Calculated properties

Cd4HgSeTe4 (Cm), Ga substituting for Cd (site 4 of 4), 1 in 12
functional: DFT-LDA
remark: doubtful: it includes the strain energy of another functional's geometry
substitution energy: 0.66 eV

teepleite (Na2H4BO4Cl), F_Cl, 1-in-4 replacement
functional: r2SCAN-L
remark: doubtful: it includes the strain energy of another functional's geometry
substitution energy: -1.22 eV

Cu3Sn (P63/mmc, #194), Y_Sn, 1-in-6 replacement
functional: PET-OMat-S (machine-learned potential)
substitution energy: -0.44 eV

PtPdTe3S, Ni_Pt in a sheet, 1-in-4 replacement
functional: DFT (r2SCAN)
remark: doubtful: it includes the strain energy of another functional's geometry
substitution energy: 0.59 eV

PrNi2Ge2 (I4/mmm), Sr substituting for Pr, 1 in 5
functional: MACE-MPA-0 (machine-learned potential)
substitution energy: 1.03 eV

AlB2-type HfB2 (P6/mmm), Ti substituting for Hf, 1 in 8
functional: TM
substitution energy: 0.18 eV

ordered Ga0.5Al0.5Bi (R3m, #160), Sb_Bi (next to 3 Al and 1 Ga), 1-in-14 replacement
functional: DFT (PBEsol)
substitution energy: -0.40 eV

Au4GeSb3 (Pm-3m), Ni substituting for Au (next to 6 Sb), 1 in 16
functional: DFT (PBEsol)
remark: doubtful
substitution energy: -0.16 eV

BaPdN (P42/mmc, #131), C_N, 1-in-8 replacement
functional: SevenNet-l3i5 (machine-learned potential)
substitution energy: 1.49 eV

Ti2Co (Fd-3m, #227), Zr_Ti (6-fold site), 1-in-16 replacement
functional: SevenNet-0 (machine-learned potential)
substitution energy: 0.50 eV

NbRu2RhAl2 (P4mm, #99), Ni_Ru (8-fold site), 1-in-8 replacement
functional: hybrid DFT (HSE06)
substitution energy: 0.61 eV

TiAlN (I-4m2, #119), vanadium on the titanium site, 1-in-10 replacement
functional: SevenNet-0 (machine-learned potential)
substitution energy: 0.79 eV

α-YC2, Lu_Y, 1-in-8 replacement
functional: DFT (r2SCAN)
substitution energy: 0.21 eV

rhombohedral perovskite KNbO3, Ra_K, 1-in-7 replacement
functional: hybrid DFT (HSE06)
remark: doubtful: it includes the strain energy of another functional's geometry
substitution energy: -0.99 eV

Rb2TeCl2Br4 (I4/m, #87), Sb_Te, 1-in-4 replacement
functional: PET-OMat-S (machine-learned potential)
substitution energy: -0.48 eV

tetragonal AgInSe2, As_In, 1-in-8 replacement
functional: DFT (PBEsol)
substitution energy: 1.89 eV